Q: What does harmonic transition-state theory on optB88-vdW//rev-vdW-DF2 give for TiBr₂* + H* → TiBr* + HBr* on Al-terminated Al₃Ti(110) (remark: the same calculation in rev-vdW-DF2 missed its lab check on barriers)?
A: The log10 of the site-normalized forward rate constant in s⁻¹ at unit coverages, 200 °C is -10.0, the log10 of the site-normalized forward rate constant in s⁻¹ at unit coverages, 300 °C is -5.9 and the log10 of the site-normalized forward rate constant in s⁻¹ at unit coverages, 400 °C is -2.9.

Q: What does ωB97M-V//ωB97X-D3(BJ) give for the gas-phase dissociation W(O)Me⁻ → WO⁻ + CH3 (remark: not checked against measurements)?
A: The ΔE_diss(0 K) is 3.08 eV.

Q: What does HSE06 on r2SCAN geometries give for an In atom (bonded to 6 O; 3.51 Å from the defect) at an O vacancy (charge 0; the missing O was bonded to 2 In and 1 Ga; nearest metals Ga at 1.6 Å, In at 1.9 Å, In at 2.6 Å, In at 3.5 Å and In at 3.7 Å) in amorphous 3:1:1 indium-gallium-zinc oxide (remark: such values missed their lab check, which had only other elements; a learned potential made the glass; it may ionize in a larger cell)?
A: The ¹¹⁵In NMR quadrupolar coupling parameter C_Q is 179 MHz.

Task: estimate the RPBE//r2SCAN+rVV10 result for the reaction NH2(surface) + HF(g) → F(surface) + NH3(g) on GaN(0001), with NH2 on three in four of the top Ga atoms and NH3 on the rest, after replacing 5.7 NH2 per nm² by F (1.05 nm² cell) (remark: not checked against measurements; the polar slab has an unscreened field).
Answer: mean energy change of the reaction on going from zero to this coverage -1.25 eV and average ΔE of reaction over the coverage range from 2.9 per nm² to the present coverage -1.11 eV